Calculated properties

CaNdIn intermetallic in P6_3/mmc, hexagonal was studied in r²SCAN (remark: 4f moments left out), where its net magnetic moment μ equals 0.0 μ_B/atom.

Within r²SCANh, Mg16Sn8Ge8BiP31 in P1, triclinic is found to have a net magnetic moment μ of 0.0 μ_B/atom.

Within r²SCAN, columbite-type zinc metavanadate is found to have a net magnetic moment μ of 0.0 μ_B/atom.

Within HSE, Na2ZnRhO4 (sodium zinc rhodium oxide) in P2/m, monoclinic (remark: the magnetic order is undecided) is found to have a net magnetic moment μ of 0.1 μ_B/atom.

ytterbium gallium garnet (Yb3Ga5O12) was studied in HSE (remark: the magnetic order is undecided), where its net magnetic moment μ equals 0.0 μ_B/atom.

Within r²SCAN, La2NiOsO6 (lanthanum nickel osmium oxide) in R-3, rhombohedral is found to have a net magnetic moment μ of 0.0 μ_B/atom.

La2Ni2In intermetallic in P4/mbm, tetragonal was studied in r²SCAN, where its net magnetic moment μ equals 0.0 μ_B/atom.

Within vdW-DF-cx, SnSb2Te4 in R-3m, rhombohedral is found to have a net magnetic moment μ of 0.0 μ_B/atom.

RbTlSe3 (rubidium thallium selenide) in Cmc2_1, orthorhombic was studied in r²SCAN, where its net magnetic moment μ equals 0.0 μ_B/atom.

Within r²SCAN, Ti3Ni2Zn3 intermetallic in P-62m, hexagonal is found to have a net magnetic moment μ of 0.0 μ_B/atom.

Within r²SCAN, VIr2Al8 in C2/m is found to have a net magnetic moment μ of 0.0 μ_B/atom.

Within r²SCAN, Sc2SnTe4 (scandium tin telluride) in C2/m, monoclinic is found to have a net magnetic moment μ of 0.0 μ_B/atom.

Within r²SCAN+rVV10, PbAl2Ge2O8 in P21/c is found to have a net magnetic moment μ of 0.0 μ_B/atom.

Within r²SCAN, Tc2Co3Al intermetallic in Cmmm, orthorhombic is found to have a net magnetic moment μ of 1.2 μ_B/atom.

Within r²SCAN, VMoO3 (vanadium molybdenum oxide) in R3c, rhombohedral is found to have a net magnetic moment μ of 0.0 μ_B/atom.

Within HSE, BiGa(BO3)2 in C2, monoclinic is found to have a net magnetic moment μ of 0.0 μ_B/atom.

Within r²SCAN+rVV10, Ba2Pt2In intermetallic in C2/c, monoclinic is found to have a net magnetic moment μ of 0.0 μ_B/atom.

Zr3Te2 in I4/mmm was studied in r²SCAN, where its net magnetic moment μ equals 0.0 μ_B/atom.

Within r²SCAN, Bi15Sc16NbO48 (bismuth scandium niobium oxide) in P1, triclinic (remark: the magnetic order is undecided) is found to have a net magnetic moment μ of 0.0 μ_B/atom.

MgZr3Tc2 intermetallic in P4/mmm, tetragonal was studied in r²SCAN, where its net magnetic moment μ equals 0.0 μ_B/atom.

Chevrel-phase lanthanum molybdenum sulfide was studied in r²SCAN, where its net magnetic moment μ equals 0.0 μ_B/atom.

Sc4TiN5 (scandium titanium nitride) in I4/mmm, tetragonal was studied in r²SCAN+rVV10, where its net magnetic moment μ equals 0.0 μ_B/atom.

Within r²SCAN, W2Ni3Si in P63/mmc (remark: the magnetic order is undecided) is found to have a net magnetic moment μ of 0.3 μ_B/atom.

Within r²SCAN+D4, ScSbSe3 in P2_1/m, monoclinic is found to have a net magnetic moment μ of 0.0 μ_B/atom.

Within r²SCAN, Tm2Hg intermetallic in Pnma, orthorhombic (remark: 4f moments left out) is found to have a net magnetic moment μ of 0.0 μ_B/atom.

B3 calcium telluride was studied in HSE, where its net magnetic moment μ equals 0.0 μ_B/atom.

Within r²SCAN, V4Ge2C in P-62m, hexagonal is found to have a net magnetic moment μ of 0.0 μ_B/atom.

Within r²SCAN+rVV10, CdI2-type titanium ditelluride is found to have a net magnetic moment μ of 0.0 μ_B/atom.

Within r²SCAN+D4, Li2C2H2N10·3H2O in P-1, triclinic is found to have a net magnetic moment μ of 0.0 μ_B/atom.

Nb3N (niobium nitride) in Pnma, orthorhombic was studied in r²SCAN, where its net magnetic moment μ equals 0.0 μ_B/atom.

LaRh6Ge3Si in P-6m2, hexagonal was studied in r²SCAN, where its net magnetic moment μ equals 0.0 μ_B/atom.

VCo4Be3 intermetallic in Im-3m, cubic was studied in r²SCAN, where its net magnetic moment μ equals 0.0 μ_B/atom.